1. L10 IrMn (space group P4/mmm): SCAN near-Fermi-level density of states (DOS, window half-width ≈ 0.4 eV) 1.099 states/eV per atom, largest atomic spin magnetic moment 3.268 μB
2. ZrSi<sub>2</sub> (space group P6/mmm, no. 191): r²SCAN calculated electronic band gap 0.0 eV [experiment: ZrSi2 (phase not stated): band gap 0 eV (metallic, no gap)]
3. Cd<sub>3</sub>Mg<sub>3</sub>S<sub>2</sub>Se<sub>4</sub> (space group P3m1, no. 156): r2SCAN+D3(BJ)-ATM electron effective mass m* 0.19 m_0
4. Al2SiS (space group I-42d): DFT-LDA softest optical mode frequency at q = 0 (negative if unstable) 110.8 cm⁻¹
5. LiAuSi<sub>2</sub> (space group P-6m2, no. 187): r²SCAN volume per atom 31 Å^3/atom
6. NbNi<sub>2</sub>Al (space group P6<sub>3</sub>/mmc, no. 194): HSE (remark: doubtful: it includes the strain energy of another functional's geometry) ΔE<sub>f</sub> -0.5 eV per atom
7. PdAuSn4 (space group P4/mmm): mBEEF volume per atom 23 Å^3/atom
8. CuIn4AlTe8 (space group P-42m): GGA-PBEsol volume per atom 33 Å^3/atom